Calculated properties

CaMgMnBi2 in P-3m1
functional: DFT-r2SCAN
net spin moment: 0.00 μB/atom

Be2NiS3 in P42/mmc
functional: DFT-r2SCAN
V/N: 14.8 A^3/atom

Ba4BeHgAs4 in C2/m
functional: r2SCAN+rVV10
ΔHf: -1.03 eV/atom

La2AlCrO6 in Fm-3m
functional: DFT-r2SCAN
net spin moment: 0.00 μB/atom

Mn2TaAs2F3 in C2
functional: PBE0
ΔHf: -1.65 eV/atom

caesium zirconate (Cs2ZrO3) in Cmcm
functional: r2SCAN0
calculated bandgap: 6.51 eV

TiNbC in P3m1
functional: r2SCAN+rVV10
ΔHf: -0.65 eV/atom

Fe3As2P4 in Pnnm
functional: DFT-r2SCAN
V/N: 13.4 A^3/atom

FeCoRh2 in Fm-3m
functional: DFT-r2SCAN
max. atomic moment: 3.34 μB
magnetic polarization J: 1.67 T
absolute value of the spin polarization at EF: 77 %
magnetic energy difference ΔE = E_other − EFM (lowest-energy other order): 187 meV per magnetic atom

Zr3Te2S4 in P3m1
functional: DFT-HSE06
calculated bandgap: 0.00 eV

CsTaN2Br6 in I-4m2
functional: r2SCAN+rVV10
calculated bandgap: 2.20 eV

RbMnO2 in P-4
functional: DFT-r2SCAN
ρ_calc: 4.31 g/cm3
signed distance to the hull of all other phases (positive above): 118 meV/atom
cohesive energy: 4.26 eV/atom
electronic DOS g(EF): 0.21 per eV per atom

Ag2TiBr6 in P-31m
functional: r2SCAN+rVV10
V/N: 26.1 A^3/atom

HgAu2O2 in P41212
functional: DFT-HSE06
calculated bandgap: 0.50 eV

CaHf2O3F4 in R-3m
functional: DFT-HSE06
net spin moment: 0.00 μB/atom

NaRu2As2 in I4/mmm
functional: DFT-r2SCAN
net spin moment: 0.00 μB/atom

CsTlO2 in R-3m
functional: HSE06+D3
calculated smallest valence-to-conduction band separation at the same k-point: 2.53 eV
ρ_calc: 8.80 g/cm3
signed distance to the hull of all other phases (positive above): 9 meV/atom

LiMgP in P63mc
functional: LAK
ΔHf: -0.77 eV/atom

ordered KTa0.75Nb0.25O3 in R-3m
functional: DFT-HSE06
calculated smallest valence-to-conduction band separation at the same k-point: 5.10 eV

Co2ZnGe in Fm-3m
functional: DFT-r2SCAN
bulk modulus B0: 187 GPa

aluminum arsenite (AlAsO3) in R-3
functional: DFT-PBE
ΔHf: -2.09 eV/atom

LaSc(BO3)2 in R-3
functional: r2SCAN+U
calculated smallest valence-to-conduction band separation at the same k-point: 5.31 eV

Zn2HfTiN4 in Pc
functional: DFT-HSE06
ΔHf: -0.98 eV/atom

Ca2Zn2TiN4 in R-3m
functional: DFT-r2SCAN
ΔHf: -0.95 eV/atom

MnCoB in Cmcm
functional: DFT-r2SCAN
max. atomic moment: 2.64 μB
magnetic polarization J: 1.82 T
absolute value of the spin polarization at EF: 12 %
magnetic energy difference ΔE = E_other − EFM (lowest-energy other order): 48 meV per magnetic atom

titanium monosilicide (TiSi) in Pm-3m
functional: DFT-PBE
calculated bandgap: 0.00 eV
experiment: TiSi (Pnma): band gap 0 eV (metallic, no gap)

Cs2PdBr5 in I4/mmm
functional: HSE06 with spin-orbit coupling
calculated bandgap: 0.82 eV

chalcopyrite beryllium silicon nitride
functional: DFT-r2SCAN
elastic shear modulus: 188 GPa
elastic modulus: 447 GPa

SrCa in Fd-3m
functional: DFT-r2SCAN
ΔHf: 0.03 eV/atom

BaV(PO4)2 in C2/m
functional: r2SCAN+rVV10
ρ_calc: 3.95 g/cm3
signed distance to the hull of all other phases (positive above): -41 meV/atom
cohesive energy: 5.90 eV/atom

FeNbBr6 in C2
functional: PBE+U
remark: the magnetic order is undecided
net spin moment: 0.38 μB/atom

EuB2OF6 in P1
functional: r2SCAN+rVV10
V/N: 10.8 A^3/atom